DFT results

Q: What does PBEsol give for Zn2Si (space group P-3m1)?
A: The volume is 14.3 Å3/atom.

Q: What does HSE12 give for ordered Sn0.5Ge0.5 (space group P-6m2, hexagonal)?
A: The volume is 28.5 Å3/atom.

Q: What does PET-OMAD-S (machine-learned potential) give for CuNb2S5O (space group P1) (+3% uniaxial strain along [010])?
A: The volume is 20.6 Å3/atom.

Q: What does r2SCAN+rVV10 give for GeHf3C3Sn (space group Pmm2, orthorhombic)?
A: The volume is 18.2 Å3/atom.